First-principles data

amorphous In-Ga-Zn oxide (In:Ga:Zn = 5:1:6), O atom (bonded to 2 In and 2 Zn; 3.36 Å from the defect) at an O vacancy with one H 2.6 Å away (charge -1; as H on metal; the missing O was bonded to 2 In and 2 Zn; the metals nearest to the vacant site are In at 1.6 Å, In at 1.9 Å, Zn at 2.6 Å, Zn at 2.7 Å and Zn at 2.9 Å) / LAK on r²SCAN geometries (remark: such values missed their lab check; a learned potential made the glass; it may ionize in a larger cell; metals trap two of the electrons, and in HSE06 such forms are almost never as stable as charge +1) / NQCC C_Q for ¹⁷O: -2.26 MHz
In-Ga-Zn oxide (amorphous, 5:1:3 metal atomic ratio), O atom (bonded to 3 In and 1 Zn; to 2 In and 2 Zn without the defect; 3.73 Å from the defect) at an O vacancy (charge +2; the missing O was bonded to 1 In, 1 Ga and 1 Zn; nearest metals Ga at 1.8 Å, Zn at 2.1 Å, In at 2.4 Å, Zn at 3.3 Å and In at 3.4 Å) / LAK on r²SCAN geometries (remark: such values missed their lab check; a learned potential made the glass) / NQCC C_Q for ¹⁷O: -1.77 MHz
In-Ga-Zn oxide (amorphous, 1:2:1 metal atomic ratio), O atom (bonded to 2 In and 1 Zn; 2.93 Å from the defect) at an O vacancy holding one H (charge -1; as H on metal; the missing O was bonded to 2 In, 1 Ga and 1 Zn; nearest metals Zn at 1.9 Å, In at 2.3 Å, In at 2.3 Å, Ga at 2.5 Å and In at 3.4 Å) / LAK on r²SCAN geometries (remark: such values missed their lab check; a learned potential made the glass; it may ionize in a larger cell; metals trap two of the electrons, and in HSE06 such forms are almost never as stable as charge +1) / NQCC C_Q for ¹⁷O: 4.51 MHz
gallium zinc oxide (amorphous, 2 Ga per 1 Zn), O atom (bonded to 2 Ga and 1 Zn; 2.84 Å from the defect) at interstitial H (charge +1; as a hydroxyl; nearest metals Ga at 2.4 Å, Zn at 2.5 Å, Ga at 2.5 Å, Ga at 2.6 Å and Zn at 3.3 Å) / HSE06 on r²SCAN geometries (remark: such values missed their lab check; a learned potential made the glass; the sign means little, as η is near 1) / NQCC C_Q for ¹⁷O: -4.48 MHz
gallium zinc oxide (amorphous, 5 Ga per 1 Zn), O atom (bonded to 2 Ga and 1 Zn; 2.61 Å from the defect) at interstitial H (charge -1; as H on metal; nearest metals Ga at 1.6 Å, Zn at 1.9 Å, Ga at 3.0 Å, Ga at 3.2 Å and Ga at 3.2 Å) / LAK on r²SCAN geometries (remark: such values missed their lab check; a learned potential made the glass; usually not the lowest form at this charge) / NQCC C_Q for ¹⁷O: 4.44 MHz
amorphous In-Ga-Zn oxide (In:Ga:Zn = 3:1:2), O atom (bonded to 3 In and 1 Zn; 3.80 Å from the defect) at an O vacancy with one H 3.6 Å away (charge -1; as H on metal; the missing O was bonded to 3 In and 1 Ga; the metals nearest to the vacant site are Zn at 1.5 Å, Ga at 1.6 Å, In at 2.5 Å, Zn at 2.8 Å and Zn at 3.5 Å) / LAK on r²SCAN geometries (remark: such values missed their lab check; a learned potential made the glass; it may ionize in a larger cell; metals trap two of the electrons, and in HSE06 such forms are almost never as stable as charge +1) / NQCC C_Q for ¹⁷O: -0.88 MHz
In-Ga-Zn oxide (amorphous, 2:1:1 metal atomic ratio), O atom (bonded to 2 In, 1 Ga and 1 Zn; to 3 In and 1 Ga without the defect; 1.87 Å from the defect) at an O vacancy (charge 0; the missing O was bonded to 2 In, 1 Ga and 1 Zn; nearest metals Ga at 2.2 Å, Zn at 2.2 Å, In at 2.3 Å, In at 2.6 Å and In at 3.0 Å) / r2SCAN (remark: such values missed their lab check; a learned potential made the glass; includes a lasting rearrangement of the glass) / NQCC C_Q for ¹⁷O: 2.83 MHz / asymmetry ηQ of the quadrupole coupling tensor: 0.84
amorphous In-Ga-Zn oxide (In:Ga:Zn = 2:1:2), O atom (bonded to 3 In and 1 Ga at 2.04 to 2.29 Å), defect-free, quenched sample 7 / HSE06 on r²SCAN geometries (remark: such values missed their lab check; a learned potential made the glass) / NQCC C_Q for ¹⁷O: -2.99 MHz
indium zinc oxide (amorphous, 1 In per 1 Zn), O atom (bonded to 1 In and 3 Zn; 3.26 Å from the defect) at interstitial H (charge -1; as a hydroxyl; nearest metals Zn at 2.3 Å, Zn at 2.5 Å, In at 2.8 Å, Zn at 3.3 Å and In at 3.3 Å) / r2SCAN (remark: such values missed their lab check; a learned potential made the glass; it may ionize in a larger cell; metals trap two of the electrons, and in HSE06 such forms are almost never as stable as charge +1; the sign means little, as η is near 1) / NQCC C_Q for ¹⁷O: -1.83 MHz / asymmetry ηQ of the quadrupole coupling tensor: 0.90
amorphous Ga-Zn oxide (Ga:Zn = 1:5), O atom (bonded to 4 Zn; 2.73 Å from the defect) at an O vacancy with one H 2.6 Å away (charge -1; as H on metal; the missing O was bonded to 1 Ga and 2 Zn; the metals nearest to the vacant site are Zn at 1.4 Å, Zn at 1.5 Å, Zn at 1.8 Å, Ga at 2.5 Å and Zn at 2.9 Å) / LAK on r²SCAN geometries (remark: such values missed their lab check; a learned potential made the glass; it may ionize in a larger cell; metals trap two of the electrons, and in HSE06 such forms are almost never as stable as charge +1) / NQCC C_Q for ¹⁷O: 3.34 MHz
indium gallium oxide (amorphous, 2 In per 1 Ga), O atom (bonded to 1 In and 3 Ga; 2.95 Å from the defect) at an O vacancy (charge 0; the missing O was bonded to 2 In and 2 Ga; nearest metals Ga at 1.6 Å, In at 2.1 Å, Ga at 2.2 Å, In at 2.4 Å and Ga at 3.4 Å) / HSE06 on r²SCAN geometries (remark: such values missed their lab check; a learned potential made the glass; the structure isn't a minimum in HSE06) / NQCC C_Q for ¹⁷O: 4.61 MHz
amorphous In-Ga oxide (In:Ga = 1:1), O atom (bonded to 1 In and 2 Ga; 2.53 Å from the defect) at interstitial H (charge +1; as a hydroxyl; nearest metals In at 2.7 Å, In at 2.7 Å, In at 2.8 Å, Ga at 3.0 Å and Ga at 3.4 Å) / HSE06 on r²SCAN geometries (remark: such values missed their lab check; a learned potential made the glass) / NQCC C_Q for ¹⁷O: 6.10 MHz
amorphous In-Zn oxide (In:Zn = 5:1), O atom (bonded to 2 In and 1 Zn; to 3 In without the defect; 1.56 Å from the defect) at interstitial H (charge -1; as a hydroxyl; nearest metals In at 2.6 Å, In at 2.7 Å, In at 2.7 Å, In at 3.0 Å and In at 3.1 Å) / r2SCAN (remark: such values missed their lab check; a learned potential made the glass; it may ionize in a larger cell; metals trap two of the electrons, and in HSE06 such forms are almost never as stable as charge +1; includes a lasting rearrangement of the glass) / NQCC C_Q for ¹⁷O: 1.77 MHz / asymmetry ηQ of the quadrupole coupling tensor: 0.35
indium zinc oxide (amorphous, 2 In per 1 Zn), O atom (bonded to 4 In at 2.07 to 2.22 Å), sample 4, generated by quenching, no defect introduced / HSE06 on r²SCAN geometries (remark: such values missed their lab check; a learned potential made the glass; the sign means little, as η is near 1) / NQCC C_Q for ¹⁷O: 1.54 MHz
In-Ga-Zn oxide (amorphous, 2:3:1 metal atomic ratio), O atom (bonded to 2 Ga and 2 Zn; 3.90 Å from the defect) at interstitial H (charge -1; as H on metal; nearest metals In at 1.8 Å, Zn at 1.9 Å, Ga at 2.3 Å, In at 2.6 Å and In at 3.5 Å) / HSE06 on r²SCAN geometries (remark: such values missed their lab check; a learned potential made the glass; usually not the lowest form at this charge; includes a lasting rearrangement of the glass) / NQCC C_Q for ¹⁷O: 3.45 MHz
In-Ga-Zn oxide (amorphous, 1:4:1 metal atomic ratio), O atom (bonded to 2 Ga and 1 Zn; 3.03 Å from the defect) at an O vacancy holding two H (charge +2; as one H on metal and a hydroxyl; the missing O was bonded to 1 In, 1 Ga and 2 Zn; nearest metals Zn at 1.9 Å, Zn at 2.0 Å, Ga at 2.2 Å, In at 2.4 Å and Ga at 3.5 Å) / LAK on r²SCAN geometries (remark: such values missed their lab check; a learned potential made the glass; the structure isn't a minimum in HSE06) / NQCC C_Q for ¹⁷O: 3.53 MHz
indium zinc oxide (amorphous, 1 In per 2 Zn), O atom (bonded to 1 In and 3 Zn at 1.97 to 2.10 Å), sample 5, generated by quenching, no defect introduced / HSE06 on r²SCAN geometries (remark: such values missed their lab check; a learned potential made the glass) / NQCC C_Q for ¹⁷O: -1.81 MHz
indium gallium oxide (amorphous, 1 In per 2 Ga), O atom (bonded to 1 In and 2 Ga at 1.84 to 2.10 Å), sample 6, generated by quenching, no defect introduced / HSE06 on r²SCAN geometries (remark: such values missed their lab check; a learned potential made the glass) / NQCC C_Q for ¹⁷O: 5.52 MHz
In-Ga-Zn oxide (amorphous, 3:1:1 metal atomic ratio), O atom (bonded to 3 In and 1 Zn; 2.56 Å from the defect) at interstitial H (charge +1; as a hydroxyl; nearest metals Zn at 2.4 Å, Zn at 2.4 Å, In at 2.7 Å, In at 2.9 Å and Ga at 3.0 Å) / r2SCAN (remark: such values missed their lab check; a learned potential made the glass) / NQCC C_Q for ¹⁷O: -1.64 MHz / asymmetry ηQ of the quadrupole coupling tensor: 0.81
indium gallium oxide (amorphous, 1 In per 5 Ga), O atom (bonded to 3 Ga; 3.29 Å from the defect) at an O vacancy holding one H (charge -1; as H on metal; the missing O was bonded to 3 Ga; nearest metals Ga at 1.8 Å, Ga at 1.8 Å, Ga at 2.0 Å, Ga at 3.3 Å and Ga at 3.6 Å) / r2SCAN (remark: such values missed their lab check; a learned potential made the glass; metals trap two of the electrons, and in HSE06 such forms are almost never as stable as charge +1) / NQCC C_Q for ¹⁷O: 4.21 MHz / asymmetry ηQ of the quadrupole coupling tensor: 0.29
low-density amorphous structure of InGaZnO₄ at 4.75 grams per cubic centimetre, O atom (bonded to 2 In, 1 Ga and 1 Zn; 3.27 Å from the defect) at an O vacancy (charge 0; the missing O was bonded to 2 In and 1 Ga; nearest metals Ga at 1.4 Å, In at 2.0 Å, In at 2.0 Å, Ga at 3.1 Å and Zn at 3.1 Å) / HSE06 on r²SCAN geometries (remark: such values missed their lab check; a learned potential made the glass) / NQCC C_Q for ¹⁷O: 4.33 MHz
amorphous In-Ga oxide (In:Ga = 3:1), O atom (bonded to 4 In; 2.98 Å from the defect) at interstitial H (charge +1; as a hydroxyl; nearest metals Ga at 2.4 Å, In at 2.6 Å, In at 2.7 Å, In at 2.8 Å and In at 3.1 Å) / r2SCAN (remark: such values missed their lab check; a learned potential made the glass) / NQCC C_Q for ¹⁷O: 2.81 MHz / asymmetry ηQ of the quadrupole coupling tensor: 0.54
In-Ga-Zn oxide (amorphous, 3:2:1 metal atomic ratio), O atom (bonded to 1 Ga and 2 Zn at 1.82 to 1.93 Å), sample 4, generated by quenching, no defect introduced / r2SCAN (remark: such values missed their lab check; a learned potential made the glass) / NQCC C_Q for ¹⁷O: -3.85 MHz / asymmetry ηQ of the quadrupole coupling tensor: 0.73
amorphous In-Ga-Zn oxide (In:Ga:Zn = 2:1:3), O atom (bonded to 2 Ga and 2 Zn at 1.90 to 2.03 Å), defect-free, quenched sample 7 / HSE06 on r²SCAN geometries (remark: such values missed their lab check; a learned potential made the glass) / NQCC C_Q for ¹⁷O: -1.13 MHz
amorphous Ga-Zn oxide (Ga:Zn = 1:2), O atom (bonded to 1 Ga and 2 Zn at 1.81 to 1.96 Å), defect-free, quenched sample 3 / HSE06 on r²SCAN geometries (remark: such values missed their lab check; a learned potential made the glass) / NQCC C_Q for ¹⁷O: 4.54 MHz
gallium zinc oxide (amorphous, 1 Ga per 1 Zn), O atom (bonded to 3 Ga; 3.60 Å from the defect) at interstitial H (charge -1; as H on metal; nearest metals Zn at 1.6 Å, Zn at 2.0 Å, Zn at 3.2 Å, Ga at 3.2 Å and Zn at 3.5 Å) / r2SCAN (remark: such values missed their lab check; a learned potential made the glass; usually not the lowest form at this charge) / NQCC C_Q for ¹⁷O: 6.25 MHz / asymmetry ηQ of the quadrupole coupling tensor: 0.05
indium zinc oxide (amorphous, 1 In per 5 Zn), O atom (bonded to 1 In and 3 Zn at 1.84 to 2.16 Å), sample 3, generated by quenching, no defect introduced / r2SCAN (remark: such values missed their lab check; a learned potential made the glass) / NQCC C_Q for ¹⁷O: 1.28 MHz / asymmetry ηQ of the quadrupole coupling tensor: 0.04
In-Ga-Zn oxide (amorphous, 1:3:6 metal atomic ratio), O atom (bonded to 1 In, 1 Ga and 2 Zn; to 1 Ga and 2 Zn without the defect; 3.55 Å from the defect) at interstitial H (charge -1; as a hydroxyl; nearest metals Zn at 2.5 Å, Ga at 2.5 Å, Zn at 2.5 Å, Ga at 2.7 Å and Zn at 3.0 Å) / HSE06 on r²SCAN geometries (remark: such values missed their lab check; a learned potential made the glass; metals trap two of the electrons, and in HSE06 such forms are almost never as stable as charge +1; includes a lasting rearrangement of the glass) / NQCC C_Q for ¹⁷O: -2.49 MHz
amorphous In-Ga-Zn oxide (In:Ga:Zn = 1:3:2), O atom (bonded to 1 In, 1 Ga and 2 Zn; 3.02 Å from the defect) at interstitial H (charge +1; as a hydroxyl; nearest metals Ga at 2.4 Å, Ga at 2.5 Å, Ga at 2.5 Å, Zn at 2.6 Å and In at 3.1 Å) / HSE06 on r²SCAN geometries (remark: such values missed their lab check; a learned potential made the glass) / NQCC C_Q for ¹⁷O: 2.36 MHz
amorphous In-Ga-Zn oxide (In:Ga:Zn = 10:1:1), O atom (bonded to 3 In; 3.37 Å from the defect) at an O vacancy holding one H (charge -1; as H on metal; the missing O was bonded to 2 In and 1 Ga; nearest metals In at 1.6 Å, In at 2.1 Å, Ga at 2.4 Å, Zn at 3.6 Å and In at 3.9 Å) / LAK on r²SCAN geometries (remark: such values missed their lab check; a learned potential made the glass; it may ionize in a larger cell; metals trap two of the electrons, and in HSE06 such forms are almost never as stable as charge +1) / NQCC C_Q for ¹⁷O: 4.87 MHz
amorphous In₂O₃, O atom (neighbours In at 2.08 Å (which has 5 O), In at 2.13 Å (5 O), In at 2.15 Å (6 O), In at 2.46 Å (6 O); 3.92 Å from the defect) at interstitial H (charge -1; as H on metal; nearest metals In at 2.1 Å, In at 2.2 Å, In at 2.4 Å, In at 2.5 Å and In at 3.2 Å) / HSE06 on r²SCAN geometries (remark: such values missed their lab check; a learned potential made the glass; usually not the lowest form at this charge; includes a lasting rearrangement of the glass) / NQCC C_Q for ¹⁷O: 3.36 MHz / asymmetry ηQ of the quadrupole coupling tensor: 0.50